DFT results

harmonic transition-state theory on rev-vdW-DF2 gives the reaction Ru(PhEt)(chd)* → Ru(cyclo[C(CH2CH2)CHCHCHCHCH])(chd)* + H* on Ru(10-15) (PhEt: ethylbenzene, chd: 1,3-cyclohexadiene) (remark: this method missed its lab check on barriers; a bond is so stretched that an adsorbate may be little more than its pieces) a log10 k$_{fwd}$ (s⁻¹) at 200 °C of 8.1, a log10 k$_{fwd}$ (s⁻¹) at 300 °C of 8.9, a log10 k$_{fwd}$ (s⁻¹) at 400 °C of 9.4 and a log10 of the site-normalized backward rate constant in s⁻¹ at unit coverages, 300 °C of 8.2.
harmonic transition-state theory on RPBE//rev-vdW-DF2 gives cyclo[CCH(O)CHCHCHCH$_2$]* + O* → cyclo[CCH(O)CHCHCHCH]* + OH* on Rh(211) a log10 of the forward rate constant in site⁻¹ s⁻¹ at 200 °C and unit coverages of -2.0, a log10 of the forward rate constant in site⁻¹ s⁻¹ at 300 °C and unit coverages of 0.6, a log10 of the forward rate constant in site⁻¹ s⁻¹ at 400 °C and unit coverages of 2.5 and a log10 of the site-normalized backward rate constant in s⁻¹ at unit coverages, 300 °C of -3.2.
harmonic transition-state theory on RPBE//rev-vdW-DF2 predicts that HCOOH* → HCO* + OH* on Mo(110) precovered with 7.1 F atoms/nm² (cell cross-section 1.12 nm^2) (remark: the layer rearranges into a higher form than its reference, and a lower one may exist; the barrier may be too high, as the path starts above the reactants' lowest state) has a log10 k$_{fwd}$ (s⁻¹) at 200 °C of 9.4, a log10 k$_{fwd}$ (s⁻¹) at 300 °C of 10.1, a log10 k$_{fwd}$ (s⁻¹) at 400 °C of 10.6 and a log10 of the site-normalized backward rate constant in s⁻¹ at unit coverages, 300 °C of -0.4.
harmonic transition-state theory on optB88-vdW//rev-vdW-DF2 gives MoOCl$_4$* + SiI$_3$* → MoOCl$_3$* + SiClI$_3$* on tetragonal MoSi$_2$(112) (Si termination) (remark: the same calculation in rev-vdW-DF2 missed its lab check on barriers; the surface itself rearranges; a much lower path may exist) a log10 of the forward rate constant in site⁻¹ s⁻¹ at 200 °C and unit coverages of -3.9, a log10 of the forward rate constant in site⁻¹ s⁻¹ at 300 °C and unit coverages of -1.0 and a log10 of the forward rate constant in site⁻¹ s⁻¹ at 400 °C and unit coverages of 1.0.
harmonic transition-state theory on rev-vdW-DF2 predicts that the reaction MoH2(Cp)* → MoH2* + (Cp)* on Mo/N-terminated β-Mo2N(001) (remark: this method missed its lab check on barriers; no saddle, and the path may rise further) has a log10 k$_{fwd}$ (s⁻¹) at 200 °C of -1.5, a log10 k$_{fwd}$ (s⁻¹) at 300 °C of 1.0, a log10 k$_{fwd}$ (s⁻¹) at 400 °C of 2.7 and a log10 of the site-normalized backward rate constant in s⁻¹ at unit coverages, 300 °C of 6.3.
harmonic transition-state theory on optB88-vdW//rev-vdW-DF2 gives the elementary step Si$_3$H$_8$* + Br* → SiH$_3$SiH$_2$SiH$_2$* + HBr* on C49-phase TiSi$_2$(021) with Si termination (axis order a < c < b) (remark: the same calculation in rev-vdW-DF2 missed its lab check on barriers; an adsorbate has partly split) a log10 of the forward rate constant in site⁻¹ s⁻¹ at 200 °C and unit coverages of 1.7, a log10 of the forward rate constant in site⁻¹ s⁻¹ at 300 °C and unit coverages of 3.9 and a log10 of the forward rate constant in site⁻¹ s⁻¹ at 400 °C and unit coverages of 5.4.
harmonic transition-state theory on r2SCAN+rVV10//rev-vdW-DF2 predicts that the migration of the cyclo[CCHCHCHCH] ligand from Ir(cyclo[CCHCHCHCH])(cod)* onto the Ir(211) surface, leaving Ir(cod)* (cod: 1,5-cyclooctadiene) (remark: the same calculation in rev-vdW-DF2 missed its lab check on barriers; no saddle, and the path may rise further) has a log10 k$_{fwd}$ (s⁻¹) at 200 °C of 7.7, a log10 k$_{fwd}$ (s⁻¹) at 300 °C of 8.6, a log10 k$_{fwd}$ (s⁻¹) at 400 °C of 9.2 and a log10 of the site-normalized backward rate constant in s⁻¹ at unit coverages, 300 °C of 3.7.